Calculated properties

Compound, Space group, Theory, Remark, Result
Fr2KHoCl6, Fm-3m, r2SCAN+rVV10 shifted to the HSE06 gap, 4f levels left out, refractive index at long wavelengths 1.66; electronic permittivity 2.77; refractive index at 589 nm 1.69; Abbe number 45; onset of direct absorption at 1 per μm 6.60 eV; calculated onset above band gap 0.19 eV
SrIn(BF4)F2, P1, r2SCAN+rVV10, -, mean Bader basin volume (Sr) 17.2 Å³; mean Bader basin volume (In) 36.0 Å³; mean Bader basin volume (B) 1.0 Å³; mean Bader basin volume (F) 15.9 Å³
Ca2Pt4InSn3, P-4m2, DFT (r2SCAN), -, absorption of a small sphere in water (400 to 700 nm) 29 μm²/μm³; absorption of a small sphere in water (700 to 1350 nm) 5.5 μm²/μm³
Co4PtGa5, P4/mmm, DFT (r2SCAN), -, log moment slope with log volume 1.96; hydrostatic bulk modulus 185 GPa
La3Fe2C6, P21/m, DFT (r2SCAN), -, states at the Fermi level per eV per atom of its element (La 5d) 0.19; states at the Fermi level per eV per atom of its element (La 4f) 0.067; states at the Fermi level per eV per atom of its element (Fe 3d) 0.79; states at the Fermi level per eV per atom of its element (C 2p) 0.077
K2BeSnSe4, I-4, r2SCAN+rVV10, -, hole mass (in the ab plane) 1.0 m_e; hole mass (along c) 0.43 m_e
Sr2GaGeAs, P21/m, r2SCAN+rVV10, -, elastic constant (C44) 23.1 GPa; elastic constant (C55) 12.9 GPa; elastic constant (C66) 22.1 GPa; elastic constant (C15) 4.9 GPa; elastic constant (C25) -0.8 GPa; elastic constant (C35) 2.2 GPa
Zr2TiGa, P4/mmm, DFT (r2SCAN), -, permittivity at 633 nm (ε1) 2.0; permittivity at 633 nm (ε2) 30
CsZn2(BO3)Cl2, R32, DFT (r2SCAN), -, hole mass (in the ab plane) 1.5 m_e
Ac2BiNiO6, C2/m, r2SCAN+U, -, formation energy -2.45 eV/atom
Ca3Zn4Ge4, Immm, DFT (r2SCAN), -, formation energy -0.51 eV/atom
Y2Co3Ru, R-3m, DFT (r2SCAN), -, magnetisation 0.53 T; spin polarisation at Fermi level -34 %
IrPd5, Cmmm, DFT (r2SCAN), -, hydrostatic bulk modulus 197 GPa
SrCa2MgF8, P2/m, DFT (r2SCAN), -, distance to the next valence band 0.00 eV
SrZn2Br6, C2/c, r2SCAN+rVV10 shifted to the HSE06 gap, -, onset of direct absorption at 1 per μm 4.80 eV; calculated onset above band gap 0.09 eV; onset of direct absorption at 10 per μm 5.54 eV; direct absorption at 589 nm 0.00 per μm; efficiency of an ideal solar cell 0.5 μm thick by direct absorption 0.0 %
NiAgSn2, P-3m1, DFT (r2SCAN), -, mean Bader charge (Ni) -0.45 e; mean Bader charge (Ag) -0.26 e; mean Bader charge (Sn) 0.36 e